Calculated properties

At the r2SCAN+U level, a neutral O monovacancy in LiCrSiO4 (#63) shows a ΔM_tot per vacancy of 0.00 μ_B.